Simulation summary

With rev-vdW-DF2, we obtain for the reaction MoP(PF3)2* → Mo(PF3)2* + P* on Mo/N-terminated β-Mo2N(001) (remark: the saddle has no imaginary mode on a rigid slab) a transition-state Mo–P bond length for the bond being broken of 2.79 Å, a net atomic Bader charges summed over the adsorbate in the transition state of -1.21 e and a ZPE correction to the forward barrier of -0.02 eV.